Computed values

* amorphous InGaZnO_x (In/Ga/Zn molar ratio 1/2/1), O atom (neighbours Ga at 1.91 Å (which has 4 O), Ga at 1.92 Å (4 O), In at 2.28 Å (5 O), In at 2.38 Å (6 O)), pristine, quenched model 5, 1 eV broadening, energies calibrated against the measured ZnO peak: r2SCAN with a full core hole (remark: not checked against measurements; a learned potential made the glass) O K-edge XAS peak cross-section (1st of 3 peaks) 1.22 Mb, X-ray absorption cross-section σ at the 2nd of 3 O K-edge peaks 0.89 Mb, σ_peak (O K-edge XAS, peak 3 of 3) 0.40 Mb
* pristine Pt(111), ordered monolayer of the alcohol C4H10O (R-OH → RO* + ½ H2, R = butyl), 4.28 × 10¹⁴ molecules/cm², 2 per cell: rev-vdW-DF2 (remark: this kind of calculation missed its lab check; such changes were mostly too negative) overlayer-induced change in work function ΔW -1.08 eV
* Al3Ni2 [No. 164], He hopping between interstitial positions, direction of minimum diffusion coefficient: [001]: r2SCAN+rVV10 + harmonic transition-state theory on rescaled r2SCAN geometries and vibrations (remark: not checked against measurements) log10 of the diffusion coefficient in m²/s at 100 °C -58.6, log10 of the diffusion coefficient in m²/s at 400 °C -34.6, log10 of the diffusion coefficient in m²/s at 800 °C -23.4, activation energy for diffusion from the Arrhenius slope at 400 °C 3.99 eV, common logarithm of the diffusion frequency factor D₀ in m²/s at 400 °C -4.7
* the gas-phase abstraction Nb(CH3O)5 + NH2 → Nb(CH3O)4(HCHO) + NH3: ωB97X-D3(BJ) q_Hirshfeld(Nb) in product 1 1.00 e, distance between the newly bonded N and H atoms in the second product 1.01 Å, N–H Mayer bond order in the second product (new bond) 1.00, Hirshfeld charge on N in the second product -0.33 e